r2SCAN gives Hf1 Mg2 O6 Ti1 (No. 146) a density of 5.69 g/cm³, an energy above competing phases of 33 meV/atom and a cohesive energy of 6.47 eV/atom.
HSE06 gives Br6 In1 Li2 Sc1 (No. 36) a calculated least direct gap of 2.37 eV.
DD-r²SCANH predicts that Al1 B4 N1 O6 (No. 186) has an excess of the least direct gap over the band gap by DD-r2SCANH of 0.08 eV.
r²SCAN+rVV10 predicts that Cl3 Tl1 (No. 176) has a volume of 28.0 Å³/atom.
PBE predicts that Cs1 Fe2 Na1 O4 (No. 28) has a magnetic moment of 0.00 μB/atom.
r2SCAN gives B1 Ca2 N5 (No. 10) a density of 2.27 g/cm³ and a cohesive energy of 5.07 eV/atom.
r²SCAN+D4 predicts that GeP (P4/mmm) has a density of 4.85 g/cm³ and a states at Fermi level of 0.243 per eV per atom. Experimentally, GeP (tetragonal high-pressure phase (distorted NaCl), quenched, I4mm) has a density of 4.9 g/cm³ (X-ray density).
HSE06 gives Ba1 Bi1 I1 O2 (No. 63) a magnetic moment of 0.00 μB/atom.